Calculated properties

## sapphire (aluminum(III) oxide), H_i–Mg_Al, charge +1, spin 1/2, about C1 symmetry, nucleus: Al with 6 O at 1.83 to 1.99 Å, 1.88 Å from the atom with the most spin
HSE06 results
remark: this charge is never the stable one; the isotropic part lacks core polarization
isotropic ²⁷Al hyperfine coupling a: -24.1 MHz
axial ²⁷Al hyperfine coupling b (A∥ = a + 2b): 1.10 MHz